HSE06 with spin–orbit coupling run on Sb2AsSe2 in C2/m, valence-band holes finished: maximum power factor divided by relaxation time at 300 K = 5.0 ×10¹⁰ W/(m K² s), maximum power factor divided by relaxation time at 600 K = 15 ×10¹⁰ W/(m K² s), maximum power factor divided by relaxation time at 900 K = 26 ×10¹⁰ W/(m K² s)
r2SCAN with spin–orbit coupling run on BiCaO3 in R3, mobile electrons (remark: The undoped crystal's own electrons and holes change the coefficient by 10 μV/K or more up to 10¹⁸ per cm³ at 900 K, and the second set's often at heavier doping and lower temperature too. Those values hang on the gap, and on giving electrons and holes the same relaxation time. r2SCAN usually makes a gap too narrow. HSE06 gives these bands a gap of 1.66 eV) finished: maximum power factor divided by relaxation time at 300 K = 11 ×10¹⁰ W/(m K² s), maximum power factor divided by relaxation time at 600 K = 29 ×10¹⁰ W/(m K² s), maximum power factor divided by relaxation time at 900 K = 45 ×10¹⁰ W/(m K² s)
r2SCAN with spin–orbit coupling run on WSn2O5 in P2_1/c, valence-band holes finished: maximum power factor divided by relaxation time at 300 K = 9.3 ×10¹⁰ W/(m K² s), maximum power factor divided by relaxation time at 600 K = 14 ×10¹⁰ W/(m K² s), maximum power factor divided by relaxation time at 900 K = 15 ×10¹⁰ W/(m K² s)
r2SCAN with spin–orbit coupling run on V2Te2O9 in Fdd2, valence-band holes finished: maximum power factor divided by relaxation time at 300 K = 9.5 ×10¹⁰ W/(m K² s), maximum power factor divided by relaxation time at 600 K = 13 ×10¹⁰ W/(m K² s), maximum power factor divided by relaxation time at 900 K = 14 ×10¹⁰ W/(m K² s)
r2SCAN with spin–orbit coupling run on zinc-blende boron phosphide in F-43m, valence-band holes finished: maximum power factor divided by relaxation time at 300 K = 15 ×10¹⁰ W/(m K² s), maximum power factor divided by relaxation time at 600 K = 41 ×10¹⁰ W/(m K² s), maximum power factor divided by relaxation time at 900 K = 73 ×10¹⁰ W/(m K² s)